V2CAsP (P2/m, No. 10) was studied in r2SCAN+D3(BJ) (remark: doubtful: the cell and its end members may not have kept one structure), where its energy relative to the composition-weighted average of V2CAs2 and V2CP2 in their R-3m forms equals 22.68 meV atom⁻¹.